Ag4SbSe4(110) surface (space group C2/m), film 7.4 angstroms in thickness
functional: DFT (LDA)
remark: doubtful: the gap is so narrow that the bands may be crossed or inverted
calculated band gap: 0.08 eV

full-Heusler MgPd2Sb
functional: HSE03+SOC
calculated band gap: 0.00 eV

CuAg5Sn2Sb2 (space group Pm)
functional: hybrid DFT (HSE06)
calculated band gap: 0.00 eV

Ti2RhPtAg2Al2 (space group P-4m2)
functional: DFT (r2SCAN)
calculated band gap: 0.00 eV